Calculated properties

## Ge$_3$S$_2$SeY$_6$ (#12)
PBEsol results
formation energy from the elements: -1.52 eV/atom

## CaLaGaSi (Amm2)
r2SCAN results
formation energy from the elements: -0.70 eV/atom

## BiCl$_6$Li$_2$Na (#146)
PBEsol results
formation energy from the elements: -1.54 eV/atom

## IrMoNiZn (#119)
LDA results
formation energy from the elements: -0.14 eV/atom

## Li$_2$NaSb (#160)
PET-OMat-S (machine-learned potential) results
formation energy from the elements: -0.52 eV/atom

## ordered Sn$_{0.5}$Ge$_{0.25}$Si$_{0.25}$ (#160)
PET-OMAD-S (machine-learned potential) results
formation energy from the elements: 0.11 eV/atom

## As$_4$Ga$_2$In$_3$P (#160)
PET-OMAD-S (machine-learned potential) results
formation energy from the elements: -0.22 eV/atom

## Pt$_2$Zr$_3$ (#164)
HSE06 results
formation energy from the elements: -0.78 eV/atom

## CdHg4Se2Te3 (R3m)
PBEsol results
formation energy from the elements: -0.20 eV/atom

## F$_2$N$_2$Zn (#12)
HSE06+D3(BJ) results
formation energy from the elements: -1.42 eV/atom

## VNbCN (R-3m)
HSE06 results
remark: doubtful: it includes the strain energy of another functional's geometry
formation energy from the elements: -0.81 eV/atom

## YLuF2Cl4 (C2)
LDA results
remark: doubtful: it includes the strain energy of another functional's geometry
formation energy from the elements: -3.11 eV/atom